Computed values

V₅NiRu₆ (Immm)
functional: DFT (r2SCAN)
first-neighbor distance r(V–Ru): 2.49 Å
first-neighbor distance r(Ni–Ru): 2.61 Å

CaRuF₆ (R3̄)
functional: DFT (r2SCAN)
first-neighbor distance r(Ru–F): 1.92 Å
first-neighbor distance r(Ca–F): 2.26 Å

Sc3Ni8Bi (P3m1)
functional: DFT (r2SCAN)
first-neighbor distance r(Ni–Ni): 2.37 Å
first-neighbor distance r(Sc–Ni): 2.78 Å
first-neighbor distance r(Ni–Bi): 2.85 Å

Ba4Bi5As2 (P2/m)
functional: r2SCAN+rVV10
first-neighbor distance r(As–As): 2.47 Å
first-neighbor distance r(Bi–As): 3.16 Å
first-neighbor distance r(Bi–Bi): 3.20 Å
first-neighbor distance r(Ba–As): 3.46 Å